crystal	system	method	remark	co-adsorption energy of the two reactant molecules (negative if bound) [eV]	reaction energy from separated reactants to separated products [eV]	adsorbed product complex energy with respect to the isolated reactants [eV]
(101)-oriented SiO₂ in the alpha-cristobalite phase with 4.9 surface Cl atoms per nm²	etch step (*O)3SiCl + HF(g) + HF(g) → (*O)2SiClF + *OH + HF(g) (HF breaking the Si-O back bond, with a second HF as the proton's relay), 1.63 nm² slab model	HSE06-D3(BJ)//r2SCAN+rVV10 with a ωB97M-V cluster correction	not checked against measurements	-0.53	0.61	0.43